LaCl<sub>3</sub> (10-10) surface, reaction La(HCOO)2* + Cl* → La vacancy + LaCl(HCOO)2(g) at a top La atom (originally bonded to 8 Cl), 1.96 nm² cell / HSE06-D3(BJ)//r2SCAN+rVV10 (remark: not checked against measurements) / desorption energy of the etch product: 5.08 eV
CH<sub>3</sub>CH adsorbed on the Ir (100) facet / r2SCAN+rVV10//rev-vdW-DF2 (remark: the same calculation in rev-vdW-DF2 missed its lab check) / formation energy (against CH4(g) and H2(g)): 0.79 eV
molybdenum (Im-3m, #229), ordered alloy with Ti substituting for 1 of 16 Mo atoms, neutral Mo15Ti cell of symmetry Pm-3m, in tension along [100], other stresses relaxed / DFT-r2SCAN / transverse strain (along [010], at 15% tensile strain): -4.0 % / transverse strain (along [010], at 17.5% tensile strain): -4.9 %
H_i in amorphous InGaZnO<sub>4</sub> generated with a cooling rate of 270 K/ps, 168-atom sample no. 5, Fermi level at the conduction band minimum, against ½H2 / HSE06 (relaxed in HSE06) (remark: a learned potential made the glass; the activation energy is too high, to judge by measurements) / lowest formation energy plus long-range migration barrier (charge +1): 0.02 eV
amorphous In-Ga-Zn oxide (In:Ga:Zn = 1:3:2), O atom (bonded to 2 In and 1 Zn at 2.00 to 2.04 Å), defect-free, quenched sample 6 / HSE06 on r2SCAN geometries (remark: such values missed their lab check; a learned potential made the glass) / quadrupole coupling C_Q of ¹⁷O: 6.00 MHz
GaAs(110), with one OH on each top Ga and one H on each top As, band of the antisymmetric deformation of CH3 bonded to Si (6 modes per cell) at the reacting site after the step O-H* + SiMe3(NMe2) → O-SiMe3* + HNMe2, 1.4 nm² cell / r2SCAN+rVV10 (remark: not checked against measurements; the product may have lower forms) / infrared intensity (per cell, field normal to the surface): 7.6 km/mol
amorphous oxide with a metal composition of In:Ga:Zn = 3:2:1, O atom (bonded to 1 In, 2 Ga and 1 Zn; 3.86 Å from the defect) at interstitial H (charge -1; as H on metal; nearest metals Ga at 1.7 Å, Ga at 1.9 Å, Ga at 2.8 Å, Ga at 2.9 Å and In at 3.3 Å) / DFT-r2SCAN (remark: not checked against measurements; a learned potential made the glass; usually not the lowest form at this charge; without the cell's charged background, about 0.2 eV higher per unit of positive charge; with the core hole its sign may differ) / initial-state O 1s binding-energy shift (relative to its element's mean in the defect-free film): 0.20 eV / initial-state O 1s binding-energy shift (relative to the same atom without the defect): -0.26 eV
one F atom replacing one O atom in amorphous Ga-Zn oxide (Ga:Zn atomic ratio 2:1), mean over sites / DD-PBE0 (remark: a learned potential made the glass; not checked against measurements; a lower hop is often missed; one hop doesn't show how mobile it is) / lowest single-hop barrier (charge +1, F moves to another place): 1.60 eV
transition state for protolytic elimination of HF from ReF<sub>6</sub> + (CH<sub>3</sub>)<sub>3</sub>CNH<sub>2</sub> to form Re((CH<sub>3</sub>)<sub>3</sub>CNH)F<sub>5</sub> in the gas phase, doublet path / ωB97X-D3(BJ) / H-F distance (forming bond): 1.07 Å / H-F Mayer bond order (forming bond): 0.61
nickel substituted for titanium at the (131) twin boundary in C54-structured TiSi<sub>2</sub>, one solute atom per 0.73 nm², with a the shortest axis and c the longest / DFT-r2SCAN (remark: not checked against measurements) / Rice-Wang change in the work of separation per solute atom (negative if embrittling) (solute at its most stable site on either fracture surface): -1.34 eV / change in the work of separation per area (solute at its most stable site on either fracture surface): -0.29 J/m² / free-surface segregation energy from a substitutional site in bulk TiSi2 (negative if bound) (solute at its most stable site on either fracture surface): -2.13 eV
wurtzite AlN with Mg on 16.7% of the cation sites and Zr on 16.7% of the cation sites, (0001) film at -1% biaxial strain, one quasi-random Al32Mg8Zr8N48 cell, uniform polarization reversal through the layered hexagonal structure / DFT (LDA) (remark: not checked against measurements) / switching barrier: 286.5 meV per formula unit / energy of the reversed state relative to the start, with the dopants left in place: -6.3 meV per formula unit / spontaneous polarization (half the charge switched along c): 121.1 μC/cm²
amorphous oxide with a metal composition of In:Ga:Zn = 2:1:3, O atom (bonded to 1 In, 1 Ga and 1 Zn; 3.11 Å from the defect) at interstitial H (charge -1; as a hydroxyl; nearest metals Zn at 2.6 Å, Zn at 2.6 Å, In at 2.6 Å, In at 2.8 Å and In at 2.8 Å) / DFT-r2SCAN (remark: such values missed their lab check; a learned potential made the glass; it may ionize in a larger cell; metals trap two of the electrons, and in HSE06 such forms are almost never as stable as charge +1; includes a lasting rearrangement of the glass) / quadrupole coupling C_Q of ¹⁷O: 5.16 MHz / field-gradient asymmetry η: 0.29